Simulation summary

formula & system & method & remark & quadrupole coupling C_Q of ¹⁷O [MHz] & field-gradient asymmetry η \\
\hline
InGaZnO4 (amorphous, quench rate = 270 K/ps) & O atom (bonded to 2 In and 1 Zn; 3.89 Å from the defect) at interstitial H (charge +1; as a hydroxyl; nearest metals Zn at 2.2 Å, Ga at 2.4 Å, Zn at 2.6 Å, Zn at 2.7 Å and In at 2.7 Å) & DFT (r2SCAN) & such values missed their lab check; a learned potential made the glass & 4.79 & 0.31 \\